DFT results

- (101) surface of α-cristobalite SiO₂ with 4.9 Q³ silanols/nm², band of the O-H stretch of OH bonded to Ga and Si (one mode per cell) at the reacting site after the step Ga-O-H* + HfCl4 → Ga-O-HfCl3* + HCl (earlier: GaMe3 binds at O-H and loses Me as CH4, then H2O replaces the grafted group's Me with OH, releasing CH4 (twice)), 1.6 nm² cell: rev-vdW-DF2 (remark: such values missed their lab check in r2SCAN+rVV10; the product may have lower forms) ν̃_harm 3604 cm^-1